Q: What does r²SCAN+rVV10 give for the (101) surface of BaPt2P in I41/amd (ending in half a plane of Pt over Ba)?
A: The tensile surface stress averaged over directions is 0.0 N/m.

Task: estimate the r2SCAN result for tetragonal Mg4YSr3(100) surface in P4/mmm (half a layer of Mg termination above Sr3Y).
Answer: tensile surface stress averaged over directions 0.6 N/m

Task: estimate the r2SCAN result for tetragonal Rh2CaGe2(001) surface in I4/mmm (half a layer of Ca termination above Ge).
Answer: tensile surface stress averaged over directions 0.6 N/m

Q: What does r2SCAN give for β-Zn2BaAs2(103) surface (Zn termination above As)?
A: The tensile surface stress averaged over directions is 0.8 N/m.

Q: What does r2SCAN give for tetragonal Al4Ca(001) surface in I4/mmm (half a layer of Ca termination above Al)?
A: The tensile surface stress averaged over directions is 3.1 N/m.

Q: What does r²SCAN+U+rVV10 give for triclinic TiRbBr3(011) surface in P-1 (RbBr termination above 2 Br)?
A: The tensile surface stress averaged over directions is 0.1 N/m.

Q: What does r2SCAN give for tetragonal Sn2TiO4(100) surface in P42/mbc (Sn (out of SnO2) termination above 2 O (out of SnO2) and Sn)?
A: The tensile surface stress averaged over directions is -0.2 N/m.

Q: What does r2SCAN give for monoclinic Hg2P3Cl(100) surface in C2/c (Hg termination above P)?
A: The tensile surface stress averaged over directions is -0.3 N/m.